Computed values

| Formula | Symmetry | Functional | Remark | Result |
|---|---|---|---|---|
| monoclinic CaGaGeN$_{3}$ | #9 | r2SCAN | - | heat of formation -0.75 eV per atom |
| pyroxene-type BiGaO$_{3}$(100) grown on cubic Sc$_{2}$O$_{3}$(100) | - | r2SCAN+rVV10 | - | interface separation energy 1.77 J m⁻²; shortest film–substrate distance 1.99 Å; interfacial dipole energy 1.31 eV |
| cubic RbCl(100) grown on orthorhombic InI(010), coincidence cell 2 | - | r2SCAN+rVV10 | - | interface separation energy 0.200 J m⁻²; shortest film–substrate distance 3.37 Å; interfacial dipole energy -0.447 eV |
| orthorhombic lutetium zirconium gallium nitride Lu$_{2}$Zr$_{4}$Ga$_{3}$N$_{3}$ | #63 | r2SCAN | - | bulk modulus B$_{0}$ 135 GPa |
| cubic RbF(100) grown on cubic CdTe(110) | - | r2SCAN+rVV10 | - | interface separation energy 0.247 J m⁻²; shortest film–substrate distance 2.28 Å; interfacial dipole energy -1.93 eV |
| monolayer MoS2 on Ca2N | - | r2SCAN+rVV10 with HSE06 band edges | this method failed a lab check: a barrier's change between two contacts, against spectra | n-type SBH 0.316 eV; p-type SBH 1.76 eV |
| cubic NaCl(110) grown on trigonal BeF$_{2}$(01-11), coincidence cell 2 | - | r2SCAN+rVV10 | - | interface separation energy 0.602 J m⁻²; shortest film–substrate distance 2.06 Å; interfacial dipole energy -1.73 eV |
| Fm-3m Li2S(111) on P21/c LaVO4(010) | - | r2SCAN+rVV10 | - | interface separation energy 0.508 J m⁻²; shortest film–substrate distance 1.84 Å; interfacial dipole energy -0.582 eV |